Computed values

We ran PBEsol on a neutral Pt vacancy in YPtCu4 (space group F-43m) (24-atom cell, from the pure elements) (remark: doubtful: it includes the strain energy of another functional's geometry) and found that its E_form is 2.9 eV.
We ran PET-OMat-S (machine-learned potential) on N3NbTi2 (space group No. 71) and found that its E_f is -1.5 eV/atom.
When Mn3Sn(0001) surface (space group No. 194) (6.5 Å film) is calculated with LDA, the N(E) within ~0.2 eV of E_F is 1.506 states/eV per atom, the degree of spin polarisation around E_F is 1.43 % and the maximum atom-resolved spin moment is 2.599 μB.
When monoclinic hafnium oxide(010) surface (space group No. 14) (5.2 Å film) is calculated with PBE, the valence band maximum below the vacuum level is 3.9 eV.
We ran PBE+D3(BJ) on a neutral Mo-site vacancy in ordered W0.5Mo0.5Se2 (space group No. 187) (under +0.75% of biaxial strain in the (0001) plane, 24-atom cell) and found that its mean radial displacement of the defect's first coordination shell (positive outward) is -0.060 Å and its largest atomic shift in the host crystal is 0.060 Å.
When a neutral Al vacancy (4-fold site) in Al3S4 (space group Fd-3m) (56-atom cell, Al-rich) is calculated with r2SCAN (remark: doubtful: it includes the strain energy of another functional's geometry), the E_form is -3.1 eV.
When Cs4I8In3Tl (space group No. 164) is calculated with PBE, the V/N is 52 A^3/atom.
When a neutral Si antisite on the Ge site (site 4 of 7) in Ge7Si4Sn (space group No. 156) (48-atom cell, from the pure elements) is calculated with MACE-MPA-0 (machine-learned potential), the E_form is 0.1 eV.
We ran PBE on Mg2N6Si3Zn(010) surface (space group No. 8) (4.6 Å film) and found that its surface energy γ is 1.3 J/m^2.
When ordered Sc0.5In0.5N (space group No. 12) is calculated with LDA, the bulk modulus B_0 is 209 GPa.
We ran SevenNet-0 (machine-learned potential) on a neutral Sn-on-Ge antisite (4-fold site) in SnGe4SiN8 (space group C2/m) (28-atom cell, from the pure elements) and found that its E_form is 0.6 eV.
When BaO8PbS2 (space group No. 26) is calculated with PBE, the lattice parameter along the a axis is 5.581 Å, the lattice constant b is 7.239 Å and the length of lattice vector c is 8.840 Å.
We ran r2SCAN on the (010) surface of Rh2Sn (space group Pnma) (6.3 Å film) and found that its N(E) within ~0.2 eV of E_F is 0.924 states/eV per atom.
We ran HSE06 on P on the S site (3-fold site) in a sheet of bismuth sulfide (Bi2S3) (4.76% P) and found that its valence band maximum below the vacuum level is 6.7 eV.
When the (010) surface of titanium monosilicide (TiSi) (space group No. 65) (8.3 Å film) is calculated with PBE (remark: doubtful: it includes the strain energy of another functional's geometry), the surface energy γ is 1.2 J/m^2.
We ran HSE03 on ordered Sb2Se1.5Te1.5(010) surface (space group No. 12) (8.3 Å film) and found that its computed VBM–CBM gap is 1.5 eV. In the lab, bulk Sb2Se1.5Te1.5 (alloy) shows an optical gap of 0.09 eV (optical properties).